First-principles data

amorphous In-Ga mixed oxide with a molar In-to-Ga ratio of 2:1, Ga atom (bonded to 5 O; 3.96 Å from the defect) at an O vacancy holding one H (charge +1; as H on metal; the missing O was bonded to 3 In and 1 Ga; nearest metals In at 2.2 Å, In at 2.2 Å, In at 2.2 Å, Ga at 2.3 Å and Ga at 4.0 Å) / r2SCAN (remark: not checked against measurements; a learned potential made the glass; without the cell's charged background, about 0.2 eV higher per unit of positive charge; with the core hole its sign may differ) / initial-state chemical shift of the Ga 1s binding energy from its mean in the defect-free film -0.17 eV / initial-state contribution to the Ga 1s binding energy shift, referenced to the same atom with no defect present 0.05 eV
amorphous mixed oxide of indium, gallium and zinc in the atomic proportions 1:2:1, Ga atom (bonded to 4 O; 2.45 Å from the defect) at interstitial H (charge +1; as a hydroxyl; nearest metals Ga at 2.4 Å, Ga at 2.5 Å, In at 2.6 Å, Ga at 2.7 Å and In at 3.0 Å) / LAK on r2SCAN geometries (remark: such values missed their lab check; a learned potential made the glass) / ⁷¹Ga C_Q 30.7 MHz